First-principles data

* Sc₄SnN₂S (P-6m2): PBEsol N(E) within ~0.4 eV of E_F 0.341 states/eV per atom